Simulation summary

[r2SCAN+rVV10] indium-doped TiO2 anatase with interstitial lithium (1 In in place of Ti and 1 Li_int in 8 formula units), lowest-energy config. found, stress = 0, SG Cm (remark: not checked against measurements): average Ti–ligand bond length = 1.948 angstrom, CN_eff(Ti) = 5.8, average In–ligand bond length = 2.119 angstrom, CN_eff(In) = 5.9, average Li–ligand bond length = 1.945 angstrom, CN_eff(Li) = 4.5
[r2SCAN+rVV10] strontium-doped TiO2 anatase with interstitial hydrogen (1 Sr in place of Ti and 2 H_int in 8 formula units), relaxed to zero stress, lowest-energy configuration sampled, SG P2 (remark: not checked against measurements): average Ti–ligand bond length = 1.931 angstrom, length of the shortest bond to any titanium atom = 1.818 angstrom, CN_eff(Ti) = 5.6, largest titanium shift from the ideal position = 0.27 angstrom, average Sr–ligand bond length = 2.468 angstrom, length of the shortest bond to any strontium atom = 2.432 angstrom
[r2SCAN+rVV10] Y-doped rutile TiO2 with 2 Y replacing Ti and 1 O vacancy per 8 formula units, Imm2 configuration, lowest in energy of those found, (001) film with biaxial strain η = +2% (remark: not checked against measurements): average Ti–ligand bond length = 1.916 angstrom, length of the shortest bond to any titanium atom = 1.760 angstrom, CN_eff(Ti) = 4.9, largest titanium shift from the ideal position = 0.48 angstrom, average Y–ligand bond length = 2.246 angstrom, length of the shortest bond to any yttrium atom = 2.199 angstrom
[r2SCAN+rVV10] Gd-doped α-PbO2-type TiO2 (2 Gd_Ti + 1 V_O per 16 f.u.), relaxed to zero stress, lowest-energy configuration sampled, SG P1 (remark: not checked against measurements; the α-PbO2-type cell is partly reconstructed; the α-PbO2-type cell's phonons weren't tested): average Ti–ligand bond length = 1.923 angstrom, CN_eff(Ti) = 5.2, average Gd–ligand bond length = 2.344 angstrom, CN_eff(Gd) = 6.8
[r2SCAN+rVV10] anatase TiO2 with 1 Y for Ti and 1 F for O in 16 formula units, lowest arrangement found, stress-free, space group Pm (remark: not checked against measurements): average Ti–ligand bond length = 1.942 angstrom, CN_eff(Ti) = 5.8, average Y–ligand bond length = 2.194 angstrom, CN_eff(Y) = 5.8
[r2SCAN+rVV10] TiO2 (anatase, 12 f.u.) with Ti partially replaced by 2 Mg and 4 Ta, most stable of the configurations tested, unstressed P-1 structure (remark: not checked against measurements): average Ti–ligand bond length = 1.952 angstrom, CN_eff(Ti) = 5.9, average Ta–ligand bond length = 1.970 angstrom, CN_eff(Ta) = 5.9, average Mg–ligand bond length = 2.043 angstrom, CN_eff(Mg) = 5.9
[r2SCAN+rVV10] anatase phase of TiO2, epitaxial (100) film at +1% misfit strain, orthorhombic Imma (remark: not checked against measurements): average Ti–ligand bond length = 1.950 angstrom, length of the shortest bond to any titanium atom = 1.921 angstrom, CN_eff(Ti) = 6, largest titanium shift from the ideal position = 0.02 angstrom, largest oxygen shift from the ideal position = 0.01 angstrom
[r2SCAN+rVV10] superlattice built from repeated rutile TiO2/SiO2 (110) bilayers, 1 and 3 cation planes in turn, stress-free, space group Pmm2 (remark: not checked against measurements): average Ti–ligand bond length = 1.867 angstrom, length of the shortest bond to any titanium atom = 1.818 angstrom, CN_eff(Ti) = 5.6, largest titanium shift from the ideal position = 0.17 angstrom, average Si–ligand bond length = 1.802 angstrom, length of the shortest bond to any silicon atom = 1.774 angstrom
[r2SCAN+rVV10] perovskite-phase SrTiO3 with 1 bismuth and 1 sodium co-substituted for strontium in every 4 formula units, lowest-energy configuration found, zero stress, space group Pm (remark: not checked against measurements): average Ti–ligand bond length = 1.927 angstrom, length of the shortest bond to any titanium atom = 1.796 angstrom, CN_eff(Ti) = 5.3, largest titanium shift from the ideal position = 0.23 angstrom, largest oxygen shift from the ideal position = 0.26 angstrom
[r2SCAN+rVV10] (Al, V) co-doped TiO2 in the α-PbO2 structure (1 Al and 1 V on Ti sites per 8 f.u.), relaxed to zero stress, lowest-energy configuration sampled, SG C2 (remark: not checked against measurements; the α-PbO2-type cell's phonons weren't tested): average Ti–ligand bond length = 1.932 angstrom, CN_eff(Ti) = 5.4, average Al–ligand bond length = 1.908 angstrom, CN_eff(Al) = 5.9, average V–ligand bond length = 1.804 angstrom, CN_eff(V) = 4.6
[r2SCAN+rVV10] TiO2 (anatase, 8 f.u.) with Ti partially replaced by 1 Dy and 1 Ta, relaxed to zero stress, lowest-energy configuration sampled, SG P1 (remark: not checked against measurements): average Ti–ligand bond length = 1.939 angstrom, CN_eff(Ti) = 5.7, average Dy–ligand bond length = 2.213 angstrom, CN_eff(Dy) = 5.8, average Ta–ligand bond length = 1.972 angstrom, CN_eff(Ta) = 5.9
[r2SCAN+rVV10] rutile TiO2, (101) thin film, 50% of the lattice misfit with WO2 taken up elastically, P1 symmetry (remark: not checked against measurements; its symmetry isn't settled): average Ti–ligand bond length = 1.958 angstrom, length of the shortest bond to any titanium atom = 1.879 angstrom, CN_eff(Ti) = 5.7, largest titanium shift from the ideal position = 0.12 angstrom, largest oxygen shift from the ideal position = 0.04 angstrom
[r2SCAN+rVV10] anatase-type TiO2 containing 1 oxygen vacancy and 2 Ti-site Gd for every 12 formula units, relaxed to zero stress, lowest-energy configuration sampled, SG P1 (remark: not checked against measurements; the anatase cell is partly reconstructed): average Ti–ligand bond length = 1.915 angstrom, CN_eff(Ti) = 5.1, average Gd–ligand bond length = 2.321 angstrom, CN_eff(Gd) = 6.8
[r2SCAN+rVV10] rutile TiO2 with 1 Zn for Ti and 2 F for O in 8 formula units, lowest arrangement found, stress-free, space group C2/m (remark: not checked against measurements): average Ti–ligand bond length = 1.942 angstrom, length of the shortest bond to any titanium atom = 1.819 angstrom, CN_eff(Ti) = 5.7, largest titanium shift from the ideal position = 0.19 angstrom, average Zn–ligand bond length = 2.035 angstrom, length of the shortest bond to any zinc atom = 1.984 angstrom
[r2SCAN+rVV10] rutile TiO2, (110) film strained 50% of the way to the lattice of MoO2, space group Imma (remark: not checked against measurements): average Ti–ligand bond length = 1.941 angstrom, length of the shortest bond to any titanium atom = 1.856 angstrom, CN_eff(Ti) = 5.7, largest titanium shift from the ideal position = 0.14 angstrom, largest oxygen shift from the ideal position = 0.01 angstrom
[r2SCAN+rVV10] rutile TiO2, (110) film strained 50% of the way to the lattice of SnO2, space group Ima2 (remark: not checked against measurements): average Ti–ligand bond length = 1.957 angstrom, length of the shortest bond to any titanium atom = 1.807 angstrom, CN_eff(Ti) = 5.5, largest titanium shift from the ideal position = 0.21 angstrom, largest oxygen shift from the ideal position = 0.05 angstrom
[r2SCAN+rVV10] TiO2 (anatase, 8 f.u.) with Ti partially replaced by 2 La and 1 Mo, relaxed to zero stress, lowest-energy configuration sampled, SG P1 (remark: not checked against measurements; the anatase cell is probably only metastable; the anatase cell is partly reconstructed): average Ti–ligand bond length = 1.925 angstrom, CN_eff(Ti) = 5.3, average La–ligand bond length = 2.426 angstrom, CN_eff(La) = 6.5, average Mo–ligand bond length = 1.838 angstrom, CN_eff(Mo) = 4.9
[r2SCAN+rVV10] rutile-phase TiO2 containing 2 In in place of Ti and 2 Cl in place of O per 8 formula units, lowest arrangement found, stress-free, space group Imma (remark: not checked against measurements): average Ti–ligand bond length = 1.928 angstrom, length of the shortest bond to any titanium atom = 1.815 angstrom, CN_eff(Ti) = 4.9, largest titanium shift from the ideal position = 0.49 angstrom, average In–ligand bond length = 2.168 angstrom, length of the shortest bond to any indium atom = 2.124 angstrom
[r2SCAN+rVV10] magnesium-doped TiO2 anatase with interstitial hydrogen (1 Mg in place of Ti and 2 H_int in 16 formula units), relaxed to zero stress, lowest-energy configuration sampled, SG P1 (remark: not checked against measurements): average Ti–ligand bond length = 1.944 angstrom, CN_eff(Ti) = 5.9, average Mg–ligand bond length = 2.015 angstrom, CN_eff(Mg) = 5.9, average H–ligand bond length = 0.977 angstrom, CN_eff(H) = 1
[r2SCAN+rVV10] zinc-doped TiO2 anatase with interstitial hydrogen (1 Zn in place of Ti and 2 H_int in 8 formula units), relaxed to zero stress, lowest-energy configuration sampled, SG P1 (remark: not checked against measurements): average Ti–ligand bond length = 1.944 angstrom, CN_eff(Ti) = 5.8, average Zn–ligand bond length = 2.060 angstrom, CN_eff(Zn) = 6, average H–ligand bond length = 0.989 angstrom, CN_eff(H) = 1
[r2SCAN+rVV10] α-PbO2-type TiO2 with 1 Y for Ti and 1 F for O in 8 formula units, lowest arrangement found, stress-free, space group P1 (remark: not checked against measurements; the α-PbO2-type cell is partly reconstructed; the α-PbO2-type cell's phonons weren't tested): average Ti–ligand bond length = 1.935 angstrom, CN_eff(Ti) = 5.3, average Y–ligand bond length = 2.206 angstrom, CN_eff(Y) = 5.8
[r2SCAN+rVV10] TiO2 (anatase, 16 f.u.) with Ti partially replaced by 1 Ba and 2 Ta, relaxed to zero stress, lowest-energy configuration sampled, SG P1 (remark: not checked against measurements): average Ti–ligand bond length = 1.931 angstrom, CN_eff(Ti) = 5.5, average Ta–ligand bond length = 1.976 angstrom, CN_eff(Ta) = 5.8, average Ba–ligand bond length = 2.521 angstrom, CN_eff(Ba) = 5.9
[r2SCAN+rVV10] anatase TiO2 supercell of 12 formula units containing 4 Ta substituted for Ti and 1 Ti vacancy, relaxed to zero stress, lowest-energy configuration sampled, SG P1 (remark: not checked against measurements): average Ti–ligand bond length = 1.949 angstrom, CN_eff(Ti) = 5.8, average Ta–ligand bond length = 1.955 angstrom, CN_eff(Ta) = 5.6
[r2SCAN+rVV10] Ca-doped α-PbO2-type TiO2 (1 Ca_Ti + 1 V_O per 16 f.u.), relaxed to zero stress, lowest-energy configuration sampled, SG P1 (remark: not checked against measurements; the α-PbO2-type cell is partly reconstructed; the α-PbO2-type cell's phonons weren't tested): average Ti–ligand bond length = 1.932 angstrom, CN_eff(Ti) = 5.4, average Ca–ligand bond length = 2.278 angstrom, CN_eff(Ca) = 5.2
[r2SCAN+rVV10] rutile TiO2 with 1 Al for Ti and 1 Ta for Ti in 8 formula units, lowest arrangement found, (110) film at +2% biaxial strain, space group P1 (remark: not checked against measurements; for one orientation of the dopants): average Ti–ligand bond length = 1.961 angstrom, length of the shortest bond to any titanium atom = 1.828 angstrom, CN_eff(Ti) = 5.7, largest titanium shift from the ideal position = 0.18 angstrom, average Al–ligand bond length = 1.938 angstrom, length of the shortest bond to any aluminum atom = 1.898 angstrom
[r2SCAN+rVV10] rutile-structured TiO2 with 1 gallium substituted for titanium and 1 interstitially incorporated hydrogen per 16 formula units, relaxed to zero stress, lowest-energy configuration sampled, SG P1 (remark: not checked against measurements; the rutile cell can't hold a distortion that may lower it): average Ti–ligand bond length = 1.950 angstrom, length of the shortest bond to any titanium atom = 1.815 angstrom, CN_eff(Ti) = 5.9, largest titanium shift from the ideal position = 0.19 angstrom, average Ga–ligand bond length = 1.975 angstrom, length of the shortest bond to any gallium atom = 1.947 angstrom
[r2SCAN+rVV10] TiO2:Al,Ta (rutile, 1 Al_Ti + 1 Ta_Ti in 8 f.u.), (101) epilayer commensurately strained on IrO2, most stable atomic arrangement identified, sp. gr. P1 (remark: not checked against measurements; for one orientation of the dopants): average Ti–ligand bond length = 1.946 angstrom, length of the shortest bond to any titanium atom = 1.840 angstrom, CN_eff(Ti) = 5.9, largest titanium shift from the ideal position = 0.15 angstrom, average Al–ligand bond length = 1.914 angstrom, length of the shortest bond to any aluminum atom = 1.890 angstrom
[r2SCAN+rVV10] a (100) superlattice of rutile TiO2 and GeO2, 1 and 1 cation planes in turn, stress-free, space group Cmmm (remark: not checked against measurements): average Ti–ligand bond length = 1.944 angstrom, length of the shortest bond to any titanium atom = 1.929 angstrom, CN_eff(Ti) = 6, largest titanium shift from the ideal position = 0.00 angstrom, average Ge–ligand bond length = 1.899 angstrom, length of the shortest bond to any germanium atom = 1.894 angstrom
[r2SCAN+rVV10] rutile TiO2, (110) film strained 25% of the way to the lattice of RhO2, space group Ima2 (remark: not checked against measurements; its symmetry isn't settled): average Ti–ligand bond length = 1.957 angstrom, length of the shortest bond to any titanium atom = 1.943 angstrom, CN_eff(Ti) = 6, largest titanium shift from the ideal position = 0.02 angstrom, largest oxygen shift from the ideal position = 0.00 angstrom
[r2SCAN+rVV10] 16-formula-unit brookite TiO2 cell containing 2 Dy in place of Ti and 1 vacant O site, relaxed to zero stress, lowest-energy configuration sampled, SG P1 (remark: not checked against measurements; the brookite cell is partly reconstructed; the brookite cell's phonons weren't tested): average Ti–ligand bond length = 1.922 angstrom, CN_eff(Ti) = 5.3, average Dy–ligand bond length = 2.240 angstrom, CN_eff(Dy) = 6.1
[r2SCAN+rVV10] superlattice built from repeated rutile TiO2/SiO2 (100) bilayers, 1 cation layers alternating with 3, no applied stress, P2/m space group (remark: not checked against measurements): average Ti–ligand bond length = 1.919 angstrom, length of the shortest bond to any titanium atom = 1.894 angstrom, CN_eff(Ti) = 5.9, largest titanium shift from the ideal position = 0.00 angstrom, average Si–ligand bond length = 1.789 angstrom, length of the shortest bond to any silicon atom = 1.769 angstrom
[r2SCAN+rVV10] α-PbO2-type TiO2 with 1 Sr for Ti and 1 O vacancy in 16 formula units, lowest arrangement found, stress-free, space group P1 (remark: not checked against measurements; the α-PbO2-type cell is partly reconstructed; the α-PbO2-type cell's phonons weren't tested): average Ti–ligand bond length = 1.932 angstrom, CN_eff(Ti) = 5.3, average Sr–ligand bond length = 2.459 angstrom, CN_eff(Sr) = 6.3